La<sub>2</sub>CoCuC (P4/mmm, tetragonal) / r2SCAN+rVV10 / density of states within about 0.2 eV of the Fermi level 0.474 states/eV per atom
CdHg<sub>5</sub>S<sub>4</sub>Te<sub>2</sub> (P3m1, trigonal), uniaxial [11-20] strain of +3%, laterally clamped / HISS / energy relative to the unstrained cell 5.846 meV/atom / uniaxial stress, positive in tension 2.255 GPa
MnCo<sub>2</sub>Al (Fm-3m, cubic) / PBEsol+DMFT / largest lasting moment of a d shell in the paramagnet 3.237 μB / largest instantaneous moment of a d shell 3.461 μB
MgLaAgIn (F-43m, cubic) / WC / density of states within about 0.2 eV of the Fermi level 0.440 states/eV per atom / mean Fermi velocity 6.325 10⁵ m/s